* pseudomorphic Al0.25Ga0.75N/GaN(0001), N atom (bonded to 1 Al at 1.91 Å and 3 Ga at 1.94 to 1.96 Å; 3.2 Å from the defect's centre; 4.1 Å into the Al0.25Ga0.75N from the interface at the N face (000-1) of GaN) at an N vacancy (charge +1; 4.1 Å into the Al0.25Ga0.75N from the interface at the N face (000-1) of GaN) in a stack: PBEsol ΔSCF on HSE06 geometries (remark: atoms' shifts narrowly missed their lab check; one small model of the interface; the alloy is an ordered stand-in) ΔBE (N 1s, same atom, with defect minus without) 0.35 eV, contribution of initial-state effects to the nitrogen 1s XPS shift compared with the same atom without the defect 0.45 eV, ΔEB^final(N 1s), screening term only, vs. the same atom without the defect -0.10 eV
* Al0.25Ga0.75N/Si3N4 heterostructure formed on the polar surfaces of Al0.25Ga0.75N, N atom (bonded to 1 N at 1.64 Å, 2 Si at 1.77 to 1.82 Å and 1 Ga at 2.06 Å; 2.7 Å from the defect's centre; 1.4 Å into the amorphous Si3N4 from the interface at the metal face (0001) of Al0.25Ga0.75N) at an N dangling bond (backed by two Si and one Ga) (charge +1; 1.3 Å into the amorphous Si3N4 from the interface at the metal face (0001) of Al0.25Ga0.75N) in a stack: r2SCAN ΔSCF on HSE06 geometries (remark: atoms' shifts narrowly missed their lab check; one small model of the interface; includes a wider rearrangement of the stack) ΔBE (N 1s, same atom, with defect minus without) 2.42 eV